## GaAl2P2N (P3m1)
PBEsol+D3(BJ) results
average volume per atom: 17 Å³/atom

## NbZrTa2O8 (P-4m2, No. 115)
MACE-MPA-0 (machine-learned potential) results
remark: without LO-TO splitting
ω_max(Γ): 578 cm⁻¹

## Ge7S2Se5 (R-3m)
PBE results
average volume per atom: 22 Å³/atom

## ordered Zr0.5Ti0.5GeSi (C2, No. 5), biaxial ε∥ = +3%, (001) plane
PBEsol results
average volume per atom: 17 Å³/atom

## LaYAl2O6 (R32, No. 155), [11-20] axis strained uniaxially by +2.4%
r²SCAN+D3(BJ) results
average volume per atom: 11 Å³/atom

## B4N3As (Pmm2, No. 25)
PBE+D3(BJ) results
D_calc: 3.060 g/cc
mean nearest-neighbour (NN) spacing: 1.532 Å
unit cell dimension a: 2.716 Å
lattice constant b: 6.637 Å
unit-cell parameter c: 4.822 Å
average As-site bond length (3 nearest neighbors): 1.771 Å

## Ge2As2Te5 (P-3m1, No. 164), [11-20] axis strained uniaxially by +0.5%
rev-vdW-DF2 results
E(ε) − E(0): 0.143 meV per atom
uniaxial tensile stress (negative in compression): 0.342 GPa

## LaNi3Ga2 (P-62m, No. 189)
PBE results
average volume per atom: 16 Å³/atom

## Mo3Ni (Pm-3m, No. 221)
PBE results
bulk modulus B: 241 GPa

## Na2Mg2CS (P4mm, No. 99)
PET-MAD-S 1.6 (machine-learned potential) results
remark: without LO-TO splitting
ω_max(Γ): 523 cm⁻¹

## B2 AlPt (Pm-3m, No. 221)
r2SCAN results
electronic DOS in a window of about ±0.2 eV centered on the Fermi energy: 0.315 states/eV per atom

## ordered PbZr0.5Ti0.5O3 (P4mm, No. 99), [110] axis strained uniaxially by -2%
PBE results
average volume per atom: 15 Å³/atom

## purple plague (AuAl2)
r2SCAN results
bulk modulus B: 119 GPa

## TiCo (Pm-3m, No. 221)
optB86b-vdW results
average volume per atom: 13 Å³/atom

## In4NPAs2 (P-42m, No. 111), at 0.5 GPa
PET-MAD-S 1.6 (machine-learned potential) results
average volume per atom: 24 Å³/atom

## In3Al2GaP3As3 (Cm, No. 8)
PBEsol results
electron band mass: 0.07 m₀